Calculated properties

hydroxylated α-cristobalite SiO$_{2}$(101) (single silanols, 4.9 OH/nm²), surface O atom (bonded to Si, and to Ga of the adsorbate; accepting an H bond from O; 0.4 Å below the adsorbate-free surface's top heavy atom) beside reacted Ga(NMe2)3 (turned into C6H19GaN3 (with H from the slab, on O)), coverage 0.61 per nm² / r2SCAN ΔSCF on r2SCAN+rVV10 geometries (remark: its lab check passed, but had no case like this; other products may be lower) / O 1s binding energy (referenced to the vacuum level of the adsorbate-free surface, calibrated to one measured line): 536.87 eV / ΔE$_{B}$(O 1s) relative to the substrate line: -1.10 eV / initial-state contribution to the O 1s core-level shift relative to the substrate peak: -0.53 eV / final-state relaxation term in BE(O 1s) − BE(substrate O 1s): -0.57 eV
bare Cu(111), O atom (bonded to C, and to Cu of the surface) of intact adsorbed tBuCOOH, coverage 1.14 per nm² / r2SCAN ΔSCF on r2SCAN+rVV10 geometries (remark: its lab check passed, but had no case like this) / O 1s XPS peak position on a Fermi-referenced binding-energy scale calibrated with one measured line: 532.12 eV
hydroxylated monoclinic HfO2(-111), with 2.3 terminal OH and 2.3 bridging OH per nm², surface O atom (bonded to 2 Hf, and to Ru of the adsorbate; 0.7 Å below the adsorbate-free surface's top heavy atom) beside the adsorbed product of the step O-H* + Ru(EtCp)(dmpd) → O-Ru(EtCp)* + Hdmpd (dmpd = 2,4-dimethylpentadienyl), coverage 0.76 per nm² / HSE06 ΔSCF on r2SCAN+rVV10 geometries (remark: its lab check passed, but had no case like this; the product may have lower forms) / O 1s binding energy (referenced to the vacuum level of the adsorbate-free surface, calibrated to one measured line): 534.39 eV / ΔE$_{B}$(O 1s) relative to the substrate line: -0.80 eV
hydroxylated (0001) surface of wurtzite ZnO with 5.6 bridging OH groups per nm², surface O atom (bonded to H and Zn, and to Zr of the adsorbate; donating an H bond to O; 0.6 Å above the adsorbate-free surface's top heavy atom) beside the adsorbed product of the step O-H* + ZrCl4 → O-ZrCl3* + HCl, coverage 0.92 per nm² / r2SCAN ΔSCF on r2SCAN+rVV10 geometries (remark: its lab check passed, but had no case like this; the slab has an unscreened polarization field; the slab's own field lowers the top's lines by roughly 0.2 eV against the substrate's; the product may have lower forms) / O 1s binding energy (referenced to the vacuum level of the adsorbate-free surface, calibrated to one measured line): 534.15 eV / ΔE$_{B}$(O 1s) relative to the substrate line: 0.88 eV / initial-state contribution to the O 1s core-level shift relative to the substrate peak: 0.07 eV